Computed values

- alpha-gallium nitride, As-on-N substitution, charge state +1, 1 unpaired electron: DFT-PBEsol (remark: rough, as its electronic state depends on the k-points; sensitive to a small gap between the defect's levels) As–Ga stretching force constant for the nearest Ga atom 11.7 eV/Å², bond-stretching force constant between arsenic and each of its 2nd to 4th closest gallium atoms 10.2 eV/Å²